First-principles data

Formula, Symmetry, Case, Functional, Remark, Enthalpy of formation [eV atom⁻¹], lab value
Na₃SI, "R3m, No. 160", -, PW91, -, -1.2, -
Li₈ZrO₆, "R3̄, No. 148", -, SevenNet-l3i5+D3(BJ) (machine-learned potential), -, -2.3, "formation enthalpy -3564.8 kJ/mol, or -2.4631 eV/atom (298 K)"
dolomite-type SrB₂SnO₆, -, -, PBE, -, -2.4, -
Hg3Ga, P63/mmc, -, LDA, -, -0.1, -
Pb₃CdSn₂Te₆, "Cmmm, No. 65", -, LDA, doubtful: it includes the strain energy of another functional's geometry, -0.3, -
Sc3GaO6, R3, -, WC, doubtful: it includes the strain energy of another functional's geometry, -3.2, -
Pb2HfTiO6, P4mm, -, PBEsol, doubtful: it includes the strain energy of another functional's geometry, -2.5, -
NbAl5, P6322, -, rSCAN, -, -0.2, -
Sn₂ZnO₃, "P4/nmm, No. 129", -, MACE-MPA-0 (machine-learned potential), doubtful: it includes the strain energy of another functional's geometry, -1.3, -
SrReH₉, "P6₃/mmc, No. 194", -, PBE, -, -0.3, -
MoAsBr, R3m, -, PBE+D3(BJ), -, -0.3, -
Ga4Al2N3Sb3, Cm, -, PET-MAD-S 1.6 (machine-learned potential), -, -0.2, -
Ba6IrMn5O18, P3m1, -, PBE+U, -, -2.4, -
NaCuNb2O6, R3, -, SevenNet-l3i5 (machine-learned potential), -, -2.1, -
ScPS₂Te₂, "C2, No. 5", -, PBE+D3(BJ), -, -0.6, -
DyCoSi₄, "Pbam, No. 55", -, PBE, -, -0.2, -
Ba2NI, R-3m, -, PBE, -, -1.1, -
W₃CrCu₂B, "Fd3̄m, No. 227", -, PBE, -, 0.1, -
GeZrCSn, P3m1, -, LDA, doubtful: it includes the strain energy of another functional's geometry, 0.4, -
AgAl7, R-3m, -, PET-OMat-S (machine-learned potential), -, 0.0, -
In2SeS, P-6m2, -, SevenNet-0+D3(BJ) (machine-learned potential), -, -0.5, -
YScInN₃, "C2/m, No. 12", "C2/m-type order, 71% pairs of dissimilar atoms", PBEsol, -, -1.2, -
hafnium germanate, "P4̄2₁m, No. 113", -, PBE, doubtful: it includes the strain energy of another functional's geometry, -2.5, -
39R-silicon carbide, -, -, PBEsol, -, -0.3, SiC (phase not stated): formation enthalpy -65.3 kJ/mol (298 K)